Zr₄AuGa (P4/mcc), Gaᵢ×, periodic cell with 24 atoms; r2SCAN; largest displacement of a host atom 0.773 angstrom
Sr2ZnNAs (P21/m), (100) surface, 6.5 Å film; PBEsol+U (remark: doubtful: it includes the strain energy of another functional's geometry); surface energy γ 0.62 J/m2
Mg₄La₂NdAg₄ (Immm); PBEsol; density ρ 5.966 g/cm3; mean nearest-neighbour (NN) spacing 2.908 angstrom; unit-cell parameter a 4.400 angstrom; length of lattice vector b 8.030 angstrom; unit cell dimension c 14.98 angstrom; average bond length from La to its 13 closest atoms 3.343 angstrom
AuGeTe₄, (100) film, approximately 10 Å thick, indexed in the unit cell of the ordered structure; HSEsol+SOC; work function 5.01 eV
(101̄0) KCoCl₃ surface (P6₃/mmc), 11.8 Å thick film; MACE-MPA-0 (machine-learned potential); surface energy γ 0.11 J/m2
LuPO4 (I41/a), (001) surface, 13.7 Å film; PBEsol; IP 7.30 eV
Ni₅Zn₄In (P4/mmm), V_Ni× (site 3 of 3), periodic cell with 40 atoms; PBEsol; DOS within ~0.4 eV of E_F 0.485 states/eV per atom
Ni₂Fe₂Pd₃ (Cm); SevenNet-l3i5 (machine-learned potential); V/N 13.2 Å^3/atom
(100) V₂RhGa surface (I4/mmm), 8.2 Å thick film; HSE06; computed E_gap 0.00 eV
TiCoCu₂ (P4/mmm); MACE-MPA-0 (machine-learned potential); V/N 12.4 Å^3/atom
Ag₂TeS₂Se (Cc), S_Se×, periodic cell with 48 atoms; HSE06; computed largest gap near E_F 2.242 eV; computed energy separation between the highest filled and lowest empty states 2.242 eV
MgY4In3 (I4/mmm); PBEsol; V/N 25.6 Å^3/atom